decomposition of surface-bound SiHF3 to surface-bound SiHF2 and fluorine adatom on Ir(211); rev-vdW-DF2 (remark: it probably has a faster way to split; DFT didn't follow the whole path); d(Si–F) at the transition state for the bond being cleaved 2.67 Å; abs(ν_imag) at the TS, rigid slab 76 cm⁻¹; Q_ads^TS (Bader, net) -0.23 e; ΔE_ZPE‡ for the forward reaction -0.05 eV
F atom transfer from adsorbed SiF2I to the Si-terminated TaSi2(10-12) surface, leaving SiFI*; rev-vdW-DF2; d(Si–F) at the transition state for the bond being cleaved 2.28 Å; abs(ν_imag) at the TS, rigid slab 118 cm⁻¹; Q_ads^TS (Bader, net) -0.89 e; ΔE_ZPE‡ for the forward reaction -0.03 eV
decomposition of surface-bound SiF2(CH3)2 to surface-bound SiF(CH3)2 and fluorine adatom on Mo(110); rev-vdW-DF2; d(Si–F) at the transition state for the bond being cleaved 1.76 Å; abs(ν_imag) at the TS, rigid slab 84 cm⁻¹; Q_ads^TS (Bader, net) -0.58 e; ΔE_ZPE‡ for the forward reaction -0.06 eV
dissociation of adsorbed SiClF3 into adsorbed SiClF2 and an adsorbed F atom on Ni-terminated δ-Ni2Si(100) (axes b < a < c); rev-vdW-DF2 (remark: DFT didn't follow the whole path); d(Si–F) at the transition state for the bond being cleaved 1.78 Å; abs(ν_imag) at the TS, rigid slab 86 cm⁻¹; Q_ads^TS (Bader, net) -0.51 e; ΔE_ZPE‡ for the forward reaction -0.05 eV